When F adsorbed on clean Rh(100), coverage 20.9 nm⁻² (1.15 nm² cell) is calculated with r2SCAN+rVV10 (remark: a rebuilt layer, which a real surface needn't reach; from a provisional projection; its electronic state is in doubt; r2SCAN+rVV10's magnetism here may be an artefact), the ICOHP_avg,before of retained Rh–Rh back bonds for surface Rh that ends up bonded to 2 added F is -1.32 eV and the mean ICOHP per intact Rh–Rh back bond in the modified surface, surface Rh carrying 2 added F is -1.19 eV.